| compound | symmetry | system | functional | mean density of states in a window of roughly ±0.2 eV centred on EF [states/eV per atom] | Fermi velocity averaged over the Fermi surface [10⁵ m/s] | spin polarization near EF [%] | largest single-site spin moment (m_max) [Bohr magnetons] |
|---|---|---|---|---|---|---|---|
| cubic VNiSi (vanadium nickel silicide) | F-43m | on the lattice of TaNiSi | LAK | 1.145 | 1.425 | 99.87 | 1.128 |